When monoclinic Ti5TlS8 (C2/m) is calculated with optB88-vdW, the calculated band gap is 0.0 eV.

When NaPF6 (Fm-3m) is calculated with r²SCANh, the calculated band gap is 9.3 eV.

We ran PBEsol+D3(BJ) on orthorhombic GeSi2O6 (C222) (ε_biax = +1.6% in the (010) plane) and found that its calculated band gap is 4.2 eV.

We ran optB86b-vdW on tetragonal ordered HgS0.4Se0.6 (I-4m2) and found that its calculated band gap is 0.0 eV.

We ran PBEsol on rhombohedral Zr3Ge3N8 (R3) (ε_biax = +2.4% in the (0001) plane) and found that its calculated band gap is 0.9 eV.

We ran r2SCAN on monoclinic LuLaS3 (C2/m) and found that its calculated band gap is 2.2 eV.

We ran HSE06@PBE on hexagonal ordered AlSe0.5S0.5 (P-6m2) (ε_biax = +0.75% in the (0001) plane) and found that its calculated band gap is 1.9 eV.

When orthorhombic ordered Sn0.5Si0.5O2 (Cmmm) is calculated with PBEsol+U, the calculated band gap is 2.4 eV.

We ran PBE+D3(BJ) on TaTi2SnSe8 (P2/m) (at 2 GPa) and found that its calculated band gap is 0.0 eV.

When B1 YN (ε_biax = -0.8% in the (001) plane) is calculated with SCAN, the calculated band gap is 0.5 eV. In experiments on unstrained YN (Fm-3m), the band gap is 1.5 eV.

We ran HSEsol on rhombohedral AlLaO3 (R-3c) and found that its calculated band gap is 5.5 eV. In the lab, it shows a band gap of 5.6 eV (perovskite).

We ran WC on rhombohedral Nb4HfC2N3 (R3m) (under an applied pressure of 8 GPa) and found that its calculated band gap is 0.0 eV.